Computed values

compound; symmetry; case; functional; remark; result
TaCrN2; Cm; (010)-oriented surface, 6.2 Å thick film; DFT (PBEsol); not the ground state; net magnetic moment μ 0.18 μ_B/atom
nickel monosilicide; -; (001) surface slab, thickness t ≈ 8 Å; DFT (PBEsol); -; electronic density of states near the Fermi level (within about 0.2 eV) 0.433 states/eV per atom
Al3Ru2; I4/mmm; (001)-oriented surface, 7.1 Å thick film; DFT (PBE); -; computed E_gap 0.00 eV
SnCdLa2O6; P2_1/c; (001)-oriented surface, 12.0 Å thick film; DFT (PBE); doubtful: it includes the strain energy of another functional's geometry; surface energy γ 0.84 J/m^2
KSb2; C2/m; (010)-oriented surface, 8.4 Å thick film; PET-OMat-S (machine-learned potential); -; surface energy γ 0.27 J/m^2
rutile-type vanadium(II) fluoride; -; (001)-oriented surface, 8.2 Å thick film; PBE+U; doubtful: it includes the strain energy of another functional's geometry; surface energy γ 1.05 J/m^2
InZn7S8; Cm; pair in the close arrangement; HSE06 hybrid DFT; -; "computed widest DOS gap near the Fermi level EF 1.331 eV; computed HOMO-LUMO energy gap ΔEHL 0.951 eV"
sodium disulfide; P31m; neutral S vacancy (V_S) (site 2 of 2), supercell size: 36 atoms, chemical potential limit: S-rich; vdW-DF-cx; doubtful: it includes the strain energy of another functional's geometry; formation energy E_f 0.85 eV
InScYN3; Imm2; (010)-oriented surface, 4.7 Å thick film; DFT (PBEsol); -; surface energy γ 0.98 J/m^2
ordered Mg0.5Cd0.25Zn0.25O; Pmm2; Bi-for-Zn substitution (Bi_Zn), 1/4 substitution; PET-OMat-S+D3(BJ) (machine-learned potential); -; substitution energy E_sub 2.23 eV
NbTa5N3; Cm; neutral native Ta interstitial (Ta_i), relative to the pure elements, supercell of 27 atoms; MACE-MPA-0 (machine-learned potential); -; formation energy E_f 7.34 eV
LuLa3O6; Cm; -; r2SCAN+D3(BJ); -; me* 1.63 m_0
TiMoS2Te2; P3m1; -; DFT-LDA; -; electronic density of states near the Fermi level (within about 0.4 eV) 0.454 states/eV per atom
Al3YN4; P3m1; (11-20)-oriented surface, 8.2 Å thick film; HSE06 hybrid DFT; -; electron affinity (EA) 2.06 eV
L12 Ag3Au; Pm-3m; (111)-oriented surface, 4.7 Å thick film; EAM (force field); -; surface energy γ 0.93 J/m^2
ordered PtS0.5Se1.5; P3m1; neutral S vacancy (V_S), 24-atom supercell; TPSS; -; electronic density of states near the Fermi level (within about 0.4 eV) 0.302 states/eV per atom
Zr2Ti3N5; I4/mmm; -; r2SCAN meta-GGA; -; electronic density of states near the Fermi level (within about 0.4 eV) 0.393 states/eV per atom
FeS; P4/nmm; sheet, 5 layers; PBE+D3(BJ); doubtful; "mean nearest-neighbour distance 2.157 Å; vertical height h between the lowest and highest atoms 21.99 Å; mean layer spacing 4.887 Å"
FeBC; P6_3mc; (10-10)-oriented surface, 4.7 Å thick film; DFT (PBE); -; net magnetic moment μ 0.86 μ_B/atom
PdCdLi2; Fm-3m; neutral Pd vacancy (V_Pd), 32-atom supercell; WC; -; electronic density of states near the Fermi level (within about 0.4 eV) 0.330 states/eV per atom
carbon; -; B on a lattice site (B_C) in a sheet, 1/32 substitution; DFT (PBEsol); -; electron work function 5.03 eV
RhRu; C2; (100)-oriented surface, 9.1 Å thick film; r2SCAN meta-GGA; -; electronic density of states near the Fermi level (within about 0.2 eV) 1.177 states/eV per atom
GaTlZnO4; R3m; F-for-O substitution (F_O) (next to 1 Ga), 1/16 substitution; DFT (PBE); -; "lattice parameter along the a axis 3.447 Å; unit cell dimension c 26.59 Å; average distance from the dopant site to its nearest neighbor 2.042 Å; lattice volume change on a per-atom basis 1.872 %"
Zr2CSn MAX phase; -; Si-for-C substitution (Si_C), 1/8 substitution; r2SCAN+rVV10; doubtful: it includes the strain energy of another functional's geometry; substitution energy E_sub 2.33 eV